Calculated properties

crystal  space group  method  remark  mixing energy relative to BaO4Br2 and BaO4I2 in the Ccce structure [meV atom⁻¹]
Ba2O8I3Br  C2  DFT-r2SCAN  doubtful: the cell and its end members may not have kept one structure  0.629